Calculated properties

formula & space group & case & functional & result \\
\hline
YPo(001) & Fm-3m, #225 & 6.2-Å-thick slab & GGA-PBEsol & surface energy 0.18 J/m² \\
La3RhNi2Sn3 & P-62m, #189 & - & GGA-PBEsol & density of states within about 0.2 eV of the Fermi level 0.449 states/eV per atom; shear modulus (Hill average) 46.42 GPa; Young's modulus (Hill average) 119.9 GPa; elastic constant C11 144.0 GPa; elastic constant C12 55.68 GPa; elastic constant C13 78.32 GPa \\